elemental silicon, substitutional Pt impurity adjacent to a Li interstitial defect (Pt_Si–Li_i), charge -1, spin 1, about Cs symmetry, nucleus: Si with 1 Pt at 2.33 Å, 3 Si at 2.34 to 2.35 Å and 1 Li at 2.63 Å, 2.33 Å from the atom with the most spin by DD-PBE0 on HSE06 geometries (remark: the ground state is unsure; sensitive to the k-mesh; rough, as it's sensitive to the k-mesh; the isotropic part lacks core polarization) => Si-29 contact hyperfine constant -3.15 MHz, axial component b of the ²⁹Si hyperfine tensor (A∥ = a + 2b) -5.10 MHz
4H-carborundum (space group P6_3mc, hexagonal), Au dopant on a Si site (Au_Si), 4H polytype, charge -2, spin 1/2, on the hexagonal site of Si, about Cs symmetry, nucleus: Si with 4 C at 1.82 to 1.90 Å, 3.1 Å from the atom with the most spin, mean of 4 alike by PBEsol on HSE06 geometries (remark: the isotropic part lacks core polarization) => Si-29 contact hyperfine constant 8.48 MHz, axial component b of the ²⁹Si hyperfine tensor (A∥ = a + 2b) -0.25 MHz